YSb/Ga$_{2}$AsSb (001) contact by r2SCAN with HSE06 band edges (remark: this method failed a lab check: a barrier's change between two contacts on one III–V crystal; this method failed a lab check: a barrier's change between two nitrides or other such compounds on Si or Ge) => electron barrier 0.332 eV, hole barrier 0.0795 eV
NiSb (10-10)/ZnGeN$_{2}$ (010) contact by r2SCAN+rVV10 with HSE06 band edges (remark: this method failed a lab check: a barrier's change between two metals on one substrate) => electron barrier 1.48 eV, hole barrier 1.78 eV
LaLuO$_{3}$ (001)/SiC (110) [F-43m] by r2SCAN+rVV10 => work of separation 2.46 J/m², shortest distance across 1.65 Å, interface dipole -2.62 eV
Nb$_{5}$B$_{6}$ (010)/YSi (111) by r2SCAN+rVV10 => work of separation 3.17 J/m², shortest distance across 2.45 Å, contact potential 0.432 eV